* gaseous Cr(CO)4(NH3)⁺, quartet, cation of: amminetetracarbonylchromium: B2GP-PLYP-D3(BJ)//ωB97X-D3(BJ) (remark: a ground state's spin is unsure; spin-contaminated) electronic energy of the S = 1/2 state relative to the S = 3/2 state -0.24 eV
* gaseous Cr(CO)4(NCMe)⁺, quartet, cation of: (acetonitrile)tetracarbonylchromium: B2GP-PLYP-D3(BJ)//ωB97X-D3(BJ) (remark: a ground state's spin is unsure; spin-contaminated) electronic energy of the S = 1/2 state relative to the S = 3/2 state -0.29 eV